formula	system	method	remark	activation energy to reach the tetragonal phase [meV per formula unit]
Si-doped o-ZrO2 (Pca2₁) at 6.25% of the cation sites, with the dopants layered in successive adjacent cation planes perpendicular to b	stress: 0, cell: Zr30Si2O64, polarization switching: homogeneous, path: via tetragonal	r²SCAN+rVV10	not checked against measurements; the reversed state isn't stable	5.7
polar orthorhombic (Pca21) ZrO2 with Er on 12.5% of the cation sites and compensating vacancies on 3.12% of the O sites	stress-free, one quasi-random Zr28Er4O62 cell, uniform polarization reversal through the tetragonal structure	HSE06 on r²SCAN+rVV10 geometries	not checked against measurements; a more distorted form of the stress-free polar phase is lower; the reversed state isn't stable	7.4
polar orthorhombic (space group No. 29) ZrO2 co-substituted with Gd (12.5% of cation sites) and Ti (6.25% of cation sites) plus compensating O-site vacancies (3.12% of O sites)	σ = 0, Zr26Gd4Ti2O62 SQS (one configuration), homogeneous P reversal through P4_2/nmc	HSE06 on r²SCAN+rVV10 geometries	not checked against measurements; the polar phase is strongly distorted; the tetragonal structure is distorted; the reversed state isn't stable	26.0
polar orthorhombic (Pca21) HfO2 with Al on 6.25% of the cation sites, Y on 6.25% of the cation sites and compensating vacancies on 3.12% of the O sites	stress-free, one quasi-random Hf28Al2Y2O62 cell, uniform polarization reversal through the tetragonal structure	r²SCAN+rVV10	not checked against measurements; the polar phase is strongly distorted; the tetragonal structure is distorted; the reversed state isn't stable	10.3
Pca2₁ ZrO2 with 18.8% Er on cation sites, compensated by vacancies on 4.69% of O sites	σ = 0, Zr26Er6O61 SQS (one configuration), homogeneous P reversal through P4_2/nmc	HSE06 on r²SCAN+rVV10 geometries	not checked against measurements; the polar phase is strongly distorted; a more distorted form of the stress-free polar phase is lower; the tetragonal structure is distorted; the reversed state isn't stable	11.3
Pca2₁ ZrO2 with 9.38% Sr on cation sites, compensated by vacancies on 4.69% of O sites	σ = 0, Zr29Sr3O61 SQS (one configuration), homogeneous P reversal through P4_2/nmc	HSE06 on r²SCAN+rVV10 geometries	not checked against measurements; the tetragonal structure is distorted; the reversed state isn't stable	16.7
Pca2₁ Hf0.5Zr0.5O2 with 18.8% Yb on cation sites, compensated by vacancies on 4.69% of O sites	σ = 0, Hf13Zr13Yb6O61 SQS (one configuration), homogeneous P reversal through P4_2/nmc	HSE06 on r²SCAN+rVV10 geometries	not checked against measurements; the polar phase is strongly distorted; the tetragonal structure is distorted; the reversed state isn't stable	15.0